Simulation summary

## gas-phase dissociative electron attachment e⁻ + NbF4(OtBu) → NbF4⁻ + OtBu
ωB97M-V//ωB97X-D3(BJ) results
remark: not checked against measurements
thermodynamic energy threshold E_thr at 0 K: 2.37 eV

## gas-phase e⁻ + WCl5(C5H5N) → [WCl4(C5H5N)]⁺ + Cl + 2 e⁻, py: pyridine
ωB97M-V//ωB97X-D3(BJ) results
remark: not checked against measurements
thermodynamic energy threshold E_thr at 0 K: 10.07 eV

## gas-phase ion-pair formation e⁻ + Mg(SiMe3)Cl → MgCl⁻ + SiMe3⁺ + e⁻
PBE0-D3(BJ)//ωB97X-D3(BJ) results
remark: not checked against measurements
thermodynamic energy threshold E_thr at 0 K: 7.04 eV

## the gas-phase ion-pair formation e⁻ + Zr(NCO)(NMe2)3 → Zr(NCO)(NMe2)2⁻ + NMe2⁺ (rearranged) + e⁻
PBE0-D3(BJ)//ωB97X-D3(BJ) results
remark: not checked against measurements
thermodynamic energy threshold E_thr at 0 K: 9.24 eV

## the gas-phase ion-pair formation e⁻ + GaMe2(hmds) → GaMe2⁺ + hmds⁻ + e⁻, hmds: bis(trimethylsilyl)amido
r2SCAN-D4//ωB97X-D3(BJ) results
remark: not checked against measurements
thermodynamic energy threshold E_thr at 0 K: 7.45 eV

## gas-phase ion-pair formation e⁻ + Ti(OMe)4(SMe2) → Ti(OMe)3(SMe2)⁺ + OCH3⁻ + e⁻
PBE0-D3(BJ)//ωB97X-D3(BJ) results
remark: not checked against measurements
thermodynamic energy threshold E_thr at 0 K: 7.28 eV

## gas-phase dissociative ionization e⁻ + MgCp(tBu) → MgCp⁺ + tBu + 2 e⁻
PBE0-D3(BJ)//ωB97X-D3(BJ) results
remark: not checked against measurements
thermodynamic energy threshold E_thr at 0 K: 8.51 eV

## gas-phase dissociative electron attachment e⁻ + Al(OH)(Me-amd)2 → Al(OH)(Me-amd) + Me-amd⁻, Me-amd: N,N'-dimethylacetamidinato
r2SCAN-D4//ωB97X-D3(BJ) results
remark: not checked against measurements
thermodynamic energy threshold E_thr at 0 K: 2.89 eV

## gas-phase dissociative electron attachment e⁻ + SePhCl → SeCl⁻ + Ph
ωB97M-V//ωB97X-D3(BJ) results
remark: not checked against measurements
thermodynamic energy threshold E_thr at 0 K: 0.70 eV

## the gas-phase dissociative ionization e⁻ + Cu(nacnac)(SMe2) → Cu(SMe2)⁺ + nacnac + 2 e⁻, nacnac: N,N'-dimethyl-2,4-pentanediiminato
PBE0-D3(BJ)//ωB97X-D3(BJ) results
remark: not checked against measurements
thermodynamic energy threshold E_thr at 0 K: 9.54 eV

## gas-phase dissociative ionization e⁻ + LaCp2(SiH3) → LaCp2⁺ + SiH3 + 2 e⁻
ωB97M-V//ωB97X-D3(BJ) results
remark: not checked against measurements
thermodynamic energy threshold E_thr at 0 K: 7.22 eV

## formation of the FeBr(CO)2⁺/Br⁻ ion pair in electron collisions with free FeBr2(CO)2 molecules
CCSD(T)//ωB97X-D3(BJ) results
remark: not checked against measurements
thermodynamic energy threshold E_thr at 0 K: 7.33 eV

## the gas-phase dissociative electron attachment e⁻ + Cr(CO)5(NCMe) → Cr(CO)5⁻ + MeCN, NCMe: acetonitrile
ωB97M-V//ωB97X-D3(BJ) results
remark: not checked against measurements
thermodynamic energy threshold E_thr at 0 K: -0.68 eV

## gas-phase dissociative electron attachment e⁻ + Co(NH2)(chd) → Co(chd) + NH2⁻, chd: 1,3-cyclohexadiene
CCSD(T)//ωB97X-D3(BJ) results
remark: not checked against measurements; a ground state's spin is unsure; spin-contaminated
thermodynamic energy threshold E_thr at 0 K: 2.89 eV

## formation of the ZrCl3(PH3)⁺/Cl⁻ ion pair in electron collisions with free ZrCl4(PH3) molecules
CCSD(T)//ωB97X-D3(BJ) results
remark: not checked against measurements
thermodynamic energy threshold E_thr at 0 K: 7.61 eV

## gas-phase dissociative electron attachment e⁻ + CoCp(chd) → Co(chd) + Cp⁻, chd: 1,3-cyclohexadiene
PBE0-D3(BJ)//ωB97X-D3(BJ) results
remark: not checked against measurements; the double hybrid and the other functionals disagree; a ground state's spin is unsure
thermodynamic energy threshold E_thr at 0 K: 2.27 eV

## gas-phase ion-pair formation e⁻ + HfF2(NMe2)2 → HfF2(NMe2)⁻ + NMe2⁺ (rearranged) + e⁻
B2GP-PLYP-D3(BJ)//ωB97X-D3(BJ) results
remark: not checked against measurements
thermodynamic energy threshold E_thr at 0 K: 9.09 eV

## gas-phase dissociative ionization e⁻ + NiMe2(cod) → NiMe2⁺ + cod + 2 e⁻, cod: 1,5-cyclooctadiene
B2GP-PLYP-D3(BJ)//ωB97X-D3(BJ) results
remark: not checked against measurements; spin-contaminated
thermodynamic energy threshold E_thr at 0 K: 10.11 eV

## gas-phase DEA reaction MoCl5(NiPr2) + e⁻ → MoCl4(NiPr2) + Cl⁻
ωB97M-V//ωB97X-D3(BJ) results
remark: not checked against measurements; spin-contaminated
thermodynamic energy threshold E_thr at 0 K: -2.69 eV

## gas-phase ion-pair formation e⁻ + PtCl2(PMe3) → PtCl(PMe3)⁺ + Cl⁻ + e⁻
r2SCAN-D4//ωB97X-D3(BJ) results
remark: not checked against measurements
thermodynamic energy threshold E_thr at 0 K: 7.47 eV

## gas-phase dissociative ionization e⁻ + FeCpMe(CO)2 → FeMe(CO)2⁺ + Cp + 2 e⁻
B2GP-PLYP-D3(BJ)//ωB97X-D3(BJ) results
remark: not checked against measurements; a ground state's spin is unsure
thermodynamic energy threshold E_thr at 0 K: 11.79 eV

## gas-phase dissociative ionization e⁻ + Ru(NMe2) → Ru + NMe2⁺ (rearranged) + 2 e⁻
CCSD(T)//ωB97X-D3(BJ) results
remark: not checked against measurements; an atom's spin-orbit lowering may be too small
thermodynamic energy threshold E_thr at 0 K: 8.03 eV

## NbCl4⁺ channel of electron-impact ionization of gaseous Nb(CHMe2)Cl4, with loss of a neutral isopropyl radical and 2 e⁻ outgoing
ωB97M-V//ωB97X-D3(BJ) results
remark: not checked against measurements
thermodynamic energy threshold E_thr at 0 K: 9.25 eV

## gas-phase dissociative electron attachment e⁻ + SnEt2Cl → SnEt2⁻ + Cl
CCSD(T)//ωB97X-D3(BJ) results
remark: not checked against measurements
thermodynamic energy threshold E_thr at 0 K: 2.16 eV

## gas-phase dissociative electron attachment e⁻ + TeMe(OtBu) → Te(OtBu)⁻ + CH3
PBE0-D3(BJ)//ωB97X-D3(BJ) results
remark: not checked against measurements
thermodynamic energy threshold E_thr at 0 K: 0.43 eV

## the gas-phase ion-pair formation e⁻ + MnCp(CO)2(PH3) → MnCp(CO)(PH3)⁻ + CO⁺ + e⁻
PBE0-D3(BJ)//ωB97X-D3(BJ) results
remark: not checked against measurements; the double hybrid and the other functionals disagree
thermodynamic energy threshold E_thr at 0 K: 15.35 eV

## the gas-phase dissociative ionization e⁻ + HNMe2 → NMe2⁺ (rearranged) + H + 2 e⁻, parent molecule: dimethylamine
PBE0-D3(BJ)//ωB97X-D3(BJ) results
thermodynamic energy threshold E_thr at 0 K: 9.66 eV

## gas-phase dissociative electron attachment e⁻ + Pt(CO)2(NCMe) → Pt(CO)(NCMe)⁻ (rearranged) + CO, NCMe: acetonitrile
ωB97M-V//ωB97X-D3(BJ) results
remark: not checked against measurements
thermodynamic energy threshold E_thr at 0 K: 0.20 eV

## gas-phase dissociative ionization e⁻ + Pt(CO)3(NMe3) → Pt(CO)3⁺ + NMe3 + 2 e⁻
B2GP-PLYP-D3(BJ)//ωB97X-D3(BJ) results
remark: not checked against measurements
thermodynamic energy threshold E_thr at 0 K: 9.21 eV

## gas-phase ion-pair formation e⁻ + Se(NH2)(OtBu) → Se(NH2)⁻ + OtBu⁺ (rearranged) + e⁻
CCSD(T)//ωB97X-D3(BJ) results
remark: not checked against measurements
thermodynamic energy threshold E_thr at 0 K: 6.92 eV

## gas-phase dissociative electron attachment e⁻ + V(SiMe3)Cl3 → V(SiMe3)Cl2⁻ + Cl
PBE0-D3(BJ)//ωB97X-D3(BJ) results
remark: not checked against measurements
thermodynamic energy threshold E_thr at 0 K: 1.26 eV

## ionizing collision of an electron with a free MgCl(NiPr2) molecule producing Mg(NiPr2) + Cl⁺ + 2e
ωB97M-V//ωB97X-D3(BJ) results
remark: not checked against measurements
thermodynamic energy threshold E_thr at 0 K: 18.03 eV